First-principles data

| crystal | space group | system | functional | remark | result |
|---|---|---|---|---|---|
| Cd6(SH)S5Cl | Pmc21 | - | HSE06+D3 | - | mean atomic volume 23.4 Å^3/atom |
| WMoNi2P4 | P-6m2 | (10-14) surface | r2SCAN | - | O adsorption energy (r2SCAN) -0.79 eV; C adsorption energy (r2SCAN) 1.77 eV; E_ads(C) − E_ads(O) (r2SCAN) 2.56 eV |
| Bi2HfS5 | Pnma, No. 62 | - | r2SCAN+rVV10 | - | density 7.26 g/cm3; atomisation energy per atom 4.33 eV/atom |
| RbMg2AsI2 | P-4m2 | - | r2SCAN+rVV10 | - | density 3.71 g/cm3; energy above the lowest-energy combination of other phases 112 meV per atom; atomisation energy per atom 2.83 eV/atom |
| Lu2SeS2 | Pbcn, No. 60 | - | r2SCAN+rVV10 | - | formation energy per atom -2.19 eV/atom |
| La8SiTe4S3 | R-3m, No. 166 | - | r2SCAN+rVV10 | - | mean atomic volume 30.0 Å^3/atom |
| Pr2PdHfO7 | Imma, No. 74 | neutral O vacancy | r2SCAN | 4f moments left out | net moment change per monovacancy (ΔM_vac) 0.00 μB |
| (001) Te3S2O15 surface | P-1, No. 2 | - | r2SCAN+D4 | - | ionisation energy 9.72 eV |